Simulation summary

CaLaSe2 (P4/mmm, no. 123), +1.5% (001) biaxial strain | PET-MAD-S 1.6 (machine-learned potential) | average volume per atom 28 Å³ per atom